We ran PBEsol (partly with r2SCAN force constants) + T-matrix and Boltzmann transport on substitutional Rh on the Si site (Rh(Si)) in β-silicon nitride (charge +1, no free-carrier scattering, 1e20 defects/cm³, averaged over directions) (remark: the same calculation in r2SCAN missed its lab check on dopants that give free carriers; the defect's scattering is probably a little low; may not be converged in the phonon mesh; this method makes the pure crystal's conductivity far too high) and found that its defect-induced thermal resistivity at room temperature is 13 m K/kW.
When an O monovacancy close to the am-Al₂O₃/beta-Ga₂O₃(-201) heterointerface (3.3 Å into the β-Ga2O3 from interface 1, at a site bonded to 3 Ga) is calculated with HSE06 (remark: one site in one model; this method missed its lab check), the spacing of the (q/q−1) and (q+1/q) charge transition levels, U_eff = ε(q/q−1) − ε(q+1/q), at q = +1 is -0.39 eV.
We ran r2SCAN on substitutional Be on the Si site complexed with substitutional P on the Si site (Be(Si)–P(Si)) in 4H-silicon carbide [No. 186] (4H polytype, charge -1, on the Si site with 4 C at 1.88 to 1.89 Å and the Si site with 4 C at 1.89 to 1.90 Å) (remark: such values missed their lab check) and found that its initial-state chemical shift of the carbon 1s binding energy for one atom 3.2 Å from the centre of the defect, referenced to the perfect lattice is 0.44 eV, its initial-state chemical shift of the silicon 2p binding energy for one atom 3.4 Å from the centre of the defect, referenced to the perfect lattice is -0.65 eV, its initial-state chemical shift of the silicon 2p binding energy for one atom 3.8 Å from the centre of the defect, referenced to the perfect lattice is -0.64 eV, its initial-state contribution to the Si 2p XPS binding-energy shift from the pristine crystal, averaged over 2 atoms 4.0 Å from the defect centre is -0.67 eV and its initial-state contribution to the Si 2p XPS binding-energy shift from the pristine crystal, averaged over 2 atoms 4.4 Å from the defect centre is -0.64 eV.
When the reaction Ni(CH2CHCH2)2* → Ni(CH2CHCH2)(CH2CCH2)* + H* on Ni-terminated δ-Ni2Si(100) (axes b < a < c) is calculated with harmonic transition-state theory on optB88-vdW//rev-vdW-DF2 (remark: the same calculation in rev-vdW-DF2 missed its lab check on barriers), the log10 of the forward rate coefficient in s⁻¹ at 200 °C is 3.0, the log10 of the forward rate coefficient in s⁻¹ at 300 °C is 4.7 and the log10 of the forward rate coefficient in s⁻¹ at 400 °C is 6.0.
We ran r2SCAN on an O atom (bonded to 3 In; 2.52 Å from the defect) at an O vacancy holding one H (charge -1; as H on metal; the missing O was bonded to 4 In; nearest metals In at 1.7 Å, In at 2.4 Å, In at 2.5 Å, In at 2.5 Å and Zn at 2.8 Å) in amorphous indium-zinc oxide (2:1 In:Zn) (remark: not checked against measurements; a learned potential made the glass; it may ionize in a larger cell; metals trap two of the electrons, and in HSE06 such forms are almost never as stable as charge +1; includes a lasting rearrangement of the glass; without the cell's charged background, about 0.2 eV higher per unit of positive charge; with the core hole its sign may differ) and found that its initial-state oxygen 1s core-electron binding energy minus its mean value in the film without defects is 0.05 eV and its O 1s binding energy shift without final-state effects, relative to the same atom in the absence of the defect is 0.33 eV.
We ran r2SCAN+rVV10 on rev-vdW-DF2 geometries on an ordered monolayer of the aminosilane C22H49NSi (O-H* + R-SiMe2(NMe2) → O-SiMe2R* + HNMe2, R = octadecyl) on hydroxylated (0001) surface of α-quartz SiO₂ (geminal silanols, 9.7 OH/nm²) (3.25 molecules per nm², 2 per cell) (remark: this kind of calculation missed its lab check; such changes were mostly too negative) and found that its ΔΦ (vacuum level shift, no band bending) is -1.38 eV.
We ran HSE06 on r2SCAN geometries on a Ga atom (bonded to 5 O; 3.70 Å from the defect) at an O vacancy with one H 3.2 Å away (charge -1; as H on metal; the missing O was bonded to 2 In, 1 Ga and 1 Zn; the metals nearest to the vacant site are Ga at 1.5 Å, In at 1.9 Å, In at 2.1 Å, Ga at 3.7 Å and In at 3.8 Å) in amorphous InGaZnO_x (In/Ga/Zn molar ratio 4/1/1) (remark: such values missed their lab check; a learned potential made the glass; it may ionize in a larger cell; metals trap two of the electrons, and in HSE06 such forms are almost never as stable as charge +1; includes a lasting rearrangement of the glass) and found that its ⁷¹Ga quadrupole coupling constant (C_Q) is -19.7 MHz.
We ran DD-RSH-CAM on substitutional Ca on the Y site (Ca(Y)) in cubic yttria [No. 206] (on the 8a site with 6 O neighbours at a mean 2.28 Å) (remark: the host's gap may be too wide; set by a bond between the host's own atoms, which hardly bind the guest; this method missed its lab check) and found that its trap level E_t − E_v (2+/+) is 0.98 eV and its trap depth E_c − E_t (2+/+) is 6.10 eV.
When Mo at the coincidence interface of Cu(111) with N-terminated wurtzite AlN(000-1) (substituting for Cu 0.8 Å from the interface plane, one solute atom per 0.72 nm², matched at 13:9 surface cells, rotated by 13.9°, AlN strained by -2.2% and -2.2%) is calculated with r2SCAN (remark: not checked against measurements; an idealized interface, with no sites tried inside the AlN; the cell's two interfaces act on each other across the thin layer), the impurity segregation energy with respect to the substitutional position in bulk Cu (negative = attractive) is -0.96 eV.
When the vapor-phase conversion of InF₃ and SnCl₄ into InClF₂ and SnCl₃F by exchange of ligands is calculated with collision theory for hard spheres 5 Å across (remark: not checked against measurements; no saddle was found, and the real rate may be far lower; one step's saddle wasn't found in DFT), the upper bound on log10(k_∞/cm³ molecule⁻¹ s⁻¹) at 100 °C is -9.7, the upper bound on log10(k_∞/cm³ molecule⁻¹ s⁻¹) at 200 °C is -9.6, the upper bound on log10(k_∞/cm³ molecule⁻¹ s⁻¹) at 300 °C is -9.6 and the upper bound on log10(k_∞/cm³ molecule⁻¹ s⁻¹) at 400 °C is -9.5.
When a Mo interstitial (Moᵢ) in rhombohedral Bi₃SbTe₆ [No. 166] (an ordered alloy) is calculated with r2SCAN+rVV10 with HSE06 band edges (remark: a lower state may be missing; spin-orbit coupling matters here, and is left out; less sure for a partly filled d or f shell; a charge may not be stable; this method missed its lab check), the trap level E_t − E_v (3+/2+) is 0.43 eV, the trap depth E_c − E_t (3+/2+) is 0.27 eV, the trap level E_t − E_v (2+/+) is 0.60 eV, the trap depth E_c − E_t (2+/+) is 0.10 eV, the trap level E_t − E_v (+/0) is 0.61 eV and the donor ionization energy (+/0) is 0.08 eV.
We ran LAK on r2SCAN geometries on an O atom (bonded to 2 In and 2 Zn; 2.71 Å from the defect) at an O vacancy with one H 4.2 Å away (charge -1; as H on metal; the missing O was bonded to 2 In and 2 Zn; the metals nearest to the vacant site are In at 1.6 Å, Zn at 2.0 Å, Zn at 2.5 Å, In at 3.1 Å and Zn at 3.3 Å) in amorphous indium-zinc oxide (1:2 In:Zn) (remark: such values missed their lab check; a learned potential made the glass; it may ionize in a larger cell; metals trap two of the electrons, and in HSE06 such forms are almost never as stable as charge +1) and found that its oxygen-17 quadrupolar coupling C_Q is -0.95 MHz.
When rock salt ZnO with Se on 4.17% of the anion sites (stress-free, Zn48O46Se2 cell) is calculated with HSE06 on r2SCAN+rVV10 geometries (remark: this method missed its lab check), the calculated E_gap (counting any defect levels) is 2.4 eV.
We ran r2SCAN on ZrO₂:Sn (Pca2₁, Sn on 6.25% of cation sites) ((111) film at -2% biaxial strain, one quasi-random Zr30Sn2O64 cell, uniform polarization reversal through the tetragonal structure) (remark: the same calculation in r2SCAN+rVV10 missed its lab check; real films switch at far lower fields) and found that its intrinsic E_c from the steepest slope of the path (forward) is 9.4 MV/cm and its E_c (intrinsic, max. path slope, backward) is 9.5 MV/cm.
When an O atom (bonded to 1 In and 3 Zn; 3.39 Å from the defect) at an O vacancy holding one H (charge +1; as H on metal; the missing O was bonded to 1 Ga and 3 Zn; nearest metals Ga at 1.7 Å, Zn at 2.0 Å, Zn at 2.1 Å, Zn at 2.6 Å and Zn at 3.4 Å) in amorphous In-Ga-Zn oxide (In:Ga:Zn = 1:3:6) is calculated with r2SCAN (remark: such values missed their lab check; a learned potential made the glass), the oxygen-17 quadrupolar coupling C_Q is 0.92 MHz and the electric field gradient asymmetry parameter is 0.85.
When adsorbed C₂H₄ on the (100) surface of rhodium (1.16 nm² cell) is calculated with r2SCAN+rVV10//rev-vdW-DF2 (remark: at best metastable in rev-vdW-DF2; a forced packing, past saturation), the average chemisorption or physisorption energy per adsorbate at 7.7 per nm², negative if bound is -0.69 eV.
When H₃PO₄-assisted hydrolysis of the Si–O bond in Si(OH)₃-OZr(OH)₃ (zirconium silicate cluster model) in aqueous solution (3 further explicit waters, etchant at 1 mol/L, associative path) is calculated with ωB97M-V/SMD//B3LYP-D4 (remark: this method missed its lab check; the metal has fewer neighbors than in many solids, so may react far more easily than its film; the metal may hold too few waters; forms with a further bridge, which can be much lower, were left out), the solvation part of ΔG_act (continuum model, T = 25 °C) is -14.9 kJ/mol, the ΔZPVE term in ΔG‡ (25 °C) is 0.2 kJ/mol, the thermal enthalpy term in the activation free energy at 25 °C is -3.3 kJ/mol and the −TΔS‡ at 25 °C is 7.0 kJ/mol.
We ran CCSD(T)//ωB97X-D3(BJ) on the gas-phase protolysis Al(CH3O)(CH3)Cl + CH3OH → Al(CH3O)2Cl + CH4 and found that its enthalpy of reaction at 298 K is -124.5 kJ/mol.
When vacancy-mediated migration of Bi in hexagonal palladium silicide [No. 189] (on Pd's site, paired with a vacancy of Pd) is calculated with r2SCAN, the Q_B(Bi, TS) from Bader charge analysis is 0.60 e, the local magnetic moment on Bi in the transition state is 0 μB, the defect relaxation volume in the saddle-point configuration is 14.9 Å3, the nearest bismuth-palladium distance at the transition state is 2.70 Å and the nearest bismuth-silicon distance at the transition state is 2.97 Å.
When a Sb vacancy (V(Sb)) in zinc-blende gallium antimonide (net spin 1 μB at charge 0 and 0 μB at charge -1) is calculated with r2SCAN (remark: one charge is never the lowest (negative U); the same atoms are lower as another defect; one vibration describes it poorly; from an extrapolated curve; such barriers missed their lab check, and real ones can be far lower), the Marcus-theory energy barrier to electron capture, initial charge 0 is 0.01 eV, the classical thermal barrier for hole capture from the 1D configuration-coordinate model, starting charge state -1 is 0.05 eV and the nonradiative hole capture barrier in the Marcus approximation, charge state -1 before capture is 0.02 eV.
When a 6-atom Ru cluster on the bare m-WO₃(001) surface (lowest heaped or upright form) is calculated with r2SCAN+rVV10, the minimum Ru–Ru distance within the cluster is 2.25 Å, the minimum distance to surface O atoms is 2.02 Å, the total Bader charge of the cluster is 1.79 e, the net spin magnetisation of the cluster by Hirshfeld partitioning is 0.3 μB and the cluster–substrate binding energy excluding the relaxation of the detached cluster (positive = bound) is 8.55 eV.
We ran ωB97M-V//ωB97X-D3(BJ) on the reactant complex of the gas-phase ligand exchange VOCl3 + Al(N(CH3)2)3 → VO(N(CH3)2)Cl2 + Al(N(CH3)2)2Cl (singlet) (remark: not checked against measurements) and found that its enthalpy minus the summed enthalpies of the isolated reactants, all at 298 K is -61.4 kJ/mol.
When a single Co atom adsorbed at the B step edge (triangular microfacet) of Ag(111) is calculated with transition-state theory on r2SCAN+rVV10 (remark: this method missed its lab check on barriers), the single-path rate of adatom descent at the step via the hopping mechanism at 25 °C is 12000 s⁻¹, the single-path rate of adatom descent at the step via the hopping mechanism at 100 °C is 560000 s⁻¹, the single-path rate of adatom descent at the step via the hopping mechanism at 250 °C is 4.5e+07 s⁻¹ and the single-path rate of adatom descent at the step via the hopping mechanism at 400 °C is 5.2e+08 s⁻¹.
We ran rev-vdW-DF2 on H_ad on the Al-terminated Al₃Ta(110) slab already bearing 4.3 C₂H₅ adsorbates per nm² (1.4 nm² cell) and found that its adsorption-induced work function shift Δφ is -0.06 eV and its wavenumber of the stiffest harmonic adsorbate mode is 1502 cm-1.
When substitutional La on the Zr site complexed with a H interstitial (La(Zr)–Hᵢ) in monoclinic zirconium dioxide [No. 14] (charge 0, atom: Zr with 7 O at 2.12 to 2.20 Å and 1 H at 2.32 Å, 2.3 Å from the defect) is calculated with PBEsol ΔSCF on r2SCAN geometries (remark: such values missed their lab check, which had only other elements), the binding-energy shift of the Zr 3d photoemission peak from its position in the defect-free material is 0.18 eV.
We ran r2SCAN+rVV10 on the band of the O-H stretch of weakly hydrogen-bonded OH bonded to Ga and W (one mode per cell) at the reacting site after the step O-H* + WF6 → O-WF5* + HF on a-InGaZnO₄ terminated by OH at an areal density of 6.9 nm⁻² (1.2 nm² cell) (remark: one small patch, and a learned potential made the glass; the product may have lower forms) and found that its d_avg of the bonds involved in the stretching mode is 0.971 Å, its k_∥ (Cartesian, interatomic, along the bond) is 45.3 eV/Å² and its H···O hydrogen-bond length is 2.26 Å.
When a freestanding (010) thin film (t = 3.16 nm) of orthorhombic hafnium disilicide [No. 63] (21 atomic layers, both faces Si-terminated and cut 2.10 Å above the next Hf layer, 300 K, current along [100]) is calculated with PBEsol on rescaled r2SCAN geometries (remark: not checked against measurements), the Sharvin conductance per unit width is 14.9 G₀/nm, the conductance per unit cross-section in the ballistic limit is 0.369 ×10¹⁵ S/m², the specific ballistic conductance (G/A) divided by its bulk value is 0.983 and the ratio of electrical conductivity to that of the bulk for a common constant relaxation time is 0.833.
When SiH₃N(CH₃)₂* → SiH₂N(CH₃)₂* + H* on tetragonal MoSi₂(112), Si-terminated, 4.0 N(CH₃)₂ nm⁻² precoverage (1.24 nm² cell) is calculated with rev-vdW-DF2 (remark: this method missed its lab check on clean surfaces' barriers; the surface itself rearranges), the barrier height from the adsorbed reactant to the transition state is 1.25 eV and the E_TS relative to the gas-phase reactant is 0.87 eV.
We ran HSE06 on r2SCAN geometries on an O atom (bonded to 2 In and 1 Ga; 3.35 Å from the defect) at an O vacancy (charge +2; the missing O was bonded to 2 In and 1 Ga; nearest metals Ga at 2.1 Å, In at 2.4 Å, In at 2.4 Å, In at 3.5 Å and Ga at 3.7 Å) in amorphous InGaZnO_x (In/Ga/Zn molar ratio 3/2/1) (remark: such values missed their lab check; a learned potential made the glass) and found that its oxygen-17 quadrupolar coupling C_Q is 5.73 MHz.
We ran PBEsol on HSE06 geometries on Ge on Ga's site next to Ti on Ga's site in beta-Ga2O3 [C2/m] (charge +1, spin 1/2, on the Ga site with 4 O at a mean 1.84 Å and the Ga site with 6 O at a mean 2.00 Å, about C1 symmetry, nucleus: Ga with 6 O at 1.93 to 2.04 Å, 3.11 Å from the atom with the most spin) and found that its nuclear quadrupole coupling constant (NQCC) of gallium-69 is 14.4 MHz and its N↑ − N↓ in the atom's Voronoi cell is 0.012 electrons.
When titanium in place of an tungsten atom in amorphous W₆₄B₂₀N₁₆ (mean over sites) is calculated with PBEsol on r2SCAN geometries (remark: not checked against measurements; a learned potential made the glass; some hops end in hardly any well; sites were chosen for an easy hop of the host's atom), the vacancy-mediated migration barrier into an adjacent W vacancy is 0.39 eV and the difference in vacancy-mediated diffusion activation energy from W self-diffusion, taken as barrier difference less vacancy binding energy is -0.68 eV.
We ran DD-PBE0 on HSE06 geometries on Ge on Al's site next to Ge on Al's site in alpha-Al2O3 [R-3c] (charge +1, spin 1/2, about C3 symmetry, nucleus: Ge with 6 O at 1.87 to 1.94 Å, part of the defect, 2.84 Å from the atom with the most spin) (remark: this charge is never the stable one) and found that its e²qQ/h of ⁷³Ge is -7.38 MHz and its N↑ − N↓ in the atom's Voronoi cell is -0.002 electrons.